Sn2Pd8Pt in Immm, (001) surface, 5.9 Å thick film | HISS (remark: doubtful: it includes the strain energy of another functional's geometry) | surface energy γ 1.5 J/m^2
Hf6Si2P in P-62m, (10-10) surface, 18.6 Å film | PET-OMat-S (machine-learned potential) | surface energy γ 2.0 J/m^2
BaScAu in P4/nmm, (100) surface, 9.6 Å film | rev-vdW-DF2 (remark: doubtful: it includes the strain energy of another functional's geometry) | surface energy γ 0.8 J/m^2
Ir2Rh in Immm, (001) surface, 4.0 Å film | PBEsol | surface energy γ 3.5 J/m^2
GeSiC in I4_1md, (110) surface, 7.1 Å thick film | PBEsol | surface energy γ 1.3 J/m^2
AlGaSSe2 in Cc, (010) surface, 11.5 Å thick film | PET-OMAD-S (machine-learned potential) | surface energy γ 0.4 J/m^2
Nb3MoAl2C2 in P3m1, (11-20) surface, 6.1 Å film | PET-OMat-S (machine-learned potential) | surface energy γ 2.4 J/m^2
In7Mg2 in P-31m, (0001) surface, 7.3 Å thick film | HSE06 (remark: doubtful: it includes the strain energy of another functional's geometry) | surface energy γ 0.5 J/m^2
MnNi2Zn in I4/mmm, (100) surface, 5.6 Å film | PET-OMat-S (machine-learned potential) | surface energy γ 1.9 J/m^2
CdAg2SiTe4 in I-42m, (100) surface, 15.7 Å thick film | MACE-MPA-0+D3(BJ) (machine-learned potential) | surface energy γ 0.6 J/m^2
SrHfIr2Al in I-4m2, (100) surface, 12.7 Å film | HSE06 (remark: doubtful: it includes the strain energy of another functional's geometry) | surface energy γ 1.4 J/m^2
Cu3LaGe2 in P6_3/mmc, (10-10) surface, 3.5 Å thick film | MACE-MPA-0 (machine-learned potential) | surface energy γ 1.1 J/m^2
TiCoPtGa in I-4m2, (100) surface, 3.9 Å film | SCAN+rVV10 (remark: doubtful: it includes the strain energy of another functional's geometry) | surface energy γ 2.5 J/m^2
Sc6Si2C in Fm-3m, (111) surface, 20.0 Å film | PBEsol | surface energy γ 1.3 J/m^2
Sc2BiS in R-3m, (11-20) surface, 3.8 Å film | r2SCAN | surface energy γ 0.8 J/m^2
strontium hexafluorogermanate in Fm-3m, (110) surface, 8.9 Å thick film | r2SCAN | surface energy γ 0.6 J/m^2
RuMo2V3 in P4/mmm, (110) surface, 6.4 Å thick film | MS0 (remark: doubtful: it includes the strain energy of another functional's geometry) | surface energy γ 3.1 J/m^2
Pd4AuIn in C2/m, (010) surface, 5.9 Å film | r2SCAN | surface energy γ 1.6 J/m^2
NiLaGe in P6_3/mmc, (11-20) surface, 6.2 Å thick film | LDA (remark: doubtful: it includes the strain energy of another functional's geometry) | surface energy γ 1.5 J/m^2
Cr2La2CSi2 in I4/mmm, (100) surface, 4.0 Å thick film | HSE06 (remark: doubtful: it includes the strain energy of another functional's geometry) | surface energy γ 0.9 J/m^2
YSc2ZrSb2 in I4mm, (100) surface, 4.2 Å film | r2SCAN | surface energy γ 1.3 J/m^2
Y6C2PS3 in C2/m, (010) surface, 11.3 Å thick film | HSE06 (remark: doubtful: it includes the strain energy of another functional's geometry) | surface energy γ 1.9 J/m^2
alpha-OsP4 in P21/c, (010) surface, 14.0 Å film | r2SCAN | surface energy γ 1.6 J/m^2
SnY2C in P6_3/mmc, (10-10) surface, 6.2 Å thick film | HSE06 (remark: doubtful: it includes the strain energy of another functional's geometry) | surface energy γ 1.3 J/m^2